According to transition-state theory on optB88-vdW//r²SCAN+rVV10, HfCl4 adsorbed on a full inhibitor layer of butyl(dimethylamino)dimethylsilane (bound by SiMe2(nBu)(NMe2) + H* → SiC6H15* + C2H7N; 2.1 per nm²) on amorphous SiO2 with 4.1 OH per nm² (1.45 nm² cell) (remark: not checked against measurements; one patch of a glass that a learned potential made; the slab has a lower form; with estimated vibrations) has an Arrhenius parameter E_a of molecular desorption at 250 °C of 0.89 eV, a log10(k_des/s⁻¹) for molecular desorption at 150 °C of 6.7, a log10(k_des/s⁻¹) for molecular desorption at 250 °C of 8.7 and a log10(k_des/s⁻¹) for molecular desorption at 350 °C of 10.1.

At the transition-state theory on r²SCAN+rVV10 level, (cyclopentadienyl)tris(dimethylamido)hafnium adsorbed on a full inhibitor layer of benzenethiol (bound by PhSH → C6H5* + S* + ½ H2; 1.9 per nm²) on pristine Ru(0001) (slab cell with a surface area of 1.57 nm²) (remark: not checked against measurements; with estimated vibrations) shows an Arrhenius parameter E_a of molecular desorption at 250 °C of 0.84 eV, a log₁₀ of the Arrhenius prefactor for desorption of the intact molecule, in s⁻¹, at 250 °C of 19.1, a log10(k_des/s⁻¹) for molecular desorption at 150 °C of 9.1, a log10(k_des/s⁻¹) for molecular desorption at 250 °C of 11.0 and a log10(k_des/s⁻¹) for molecular desorption at 350 °C of 12.3.

At the transition-state theory on r²SCAN+rVV10 level, WF6 adsorbed on a full inhibitor layer of butanethiol (bound by BuSH → C4H9S* + ½ H2; 5.6 per nm²), less one molecule per cell, on TiN(100) (clean surface) (slab cell with a surface area of 1.78 nm²) (remark: not checked against measurements; it binds more strongly between the inhibitors; the reference layer relaxed to a lower form; with estimated vibrations) shows an Arrhenius parameter E_a of molecular desorption at 400 °C of 0.47 eV, a log₁₀ of the Arrhenius prefactor for desorption of the intact molecule, in s⁻¹, at 400 °C of 15.5, a log10(k_des/s⁻¹) for molecular desorption at 250 °C of 10.9, a log10(k_des/s⁻¹) for molecular desorption at 400 °C of 12.0 and a log10(k_des/s⁻¹) for molecular desorption at 550 °C of 12.6.

According to transition-state theory on optB88-vdW//r²SCAN+rVV10, tetrakis(dimethylamido)hafnium adsorbed on a full inhibitor layer of 1,3-diisopropylimidazol-2-ylidene (bound by IiPr → C9H15N2* + ½ H2; 1.3 per nm²), less one molecule per cell, on pristine W(110) (slab cell with a surface area of 1.48 nm²) (remark: not checked against measurements; its electronic state is in doubt; with estimated vibrations) has an Arrhenius parameter E_a of molecular desorption at 250 °C of 2.56 eV, a log10(k_des/s⁻¹) for molecular desorption at 150 °C of -6.8, a log10(k_des/s⁻¹) for molecular desorption at 250 °C of -1.0 and a log10(k_des/s⁻¹) for molecular desorption at 350 °C of 3.0.

At the transition-state theory on rev-vdW-DF2//r²SCAN+rVV10 level, MoO2Br2 adsorbed on a full inhibitor layer of acetylacetone (enol) (bound by Hacac + NH2* → C5H7O2* + NH3; 3.4 per nm²) on a-Si3N4 slab terminated by NH2 (4.3 nm⁻²) and NH (4.3 nm⁻²) (slab cell with a surface area of 1.16 nm²) (remark: not checked against measurements; one patch of a glass that a learned potential made; the slab has a lower form; with estimated vibrations) shows an Arrhenius parameter E_a of molecular desorption at 400 °C of 0.78 eV, a log10(k_des/s⁻¹) for molecular desorption at 250 °C of 9.7, a log10(k_des/s⁻¹) for molecular desorption at 400 °C of 11.4 and a log10(k_des/s⁻¹) for molecular desorption at 550 °C of 12.4.

At the transition-state theory on optB88-vdW//r²SCAN+rVV10 level, aniline adsorbed on 0.50 ML O/Mo(110) in the (2×1) phase (3-fold hollow sites) (slab cell with a surface area of 1.12 nm²) (remark: not checked against measurements) shows an Arrhenius parameter E_a of molecular desorption at 250 °C of 1.23 eV, a log10(k_des/s⁻¹) for molecular desorption at 150 °C of 3.3, a log10(k_des/s⁻¹) for molecular desorption at 250 °C of 6.1, a log10(k_des/s⁻¹) for molecular desorption at 350 °C of 8.0 and a log10(k_des/s⁻¹) for molecular desorption at 450 °C of 9.3.

According to transition-state theory on r²SCAN+rVV10, butanethiol adsorbed on Co(0001), with a full layer of H in fcc hollows (0.84 nm² cell) (remark: not checked against measurements) has an Arrhenius parameter E_a of molecular desorption at 250 °C of 0.48 eV, a log₁₀ of the Arrhenius prefactor for desorption of the intact molecule, in s⁻¹, at 250 °C of 16.7, a log10(k_des/s⁻¹) for molecular desorption at 150 °C of 10.9, a log10(k_des/s⁻¹) for molecular desorption at 250 °C of 12.0 and a log10(k_des/s⁻¹) for molecular desorption at 350 °C of 12.7.

At the transition-state theory on rev-vdW-DF2//r²SCAN+rVV10 level, HfCl4 adsorbed on NiSi(010) without adsorbates, in the Pnma convention that takes b as the shortest axis (slab cell with a surface area of 1.13 nm²) (remark: not checked against measurements; includes a rearrangement of the surface; the slab has a lower form) shows an Arrhenius parameter E_a of molecular desorption at 250 °C of 1.57 eV, a log10(k_des/s⁻¹) for molecular desorption at 150 °C of -0.7, a log10(k_des/s⁻¹) for molecular desorption at 250 °C of 2.9, a log10(k_des/s⁻¹) for molecular desorption at 350 °C of 5.4 and a log10(k_des/s⁻¹) for molecular desorption at 450 °C of 7.1.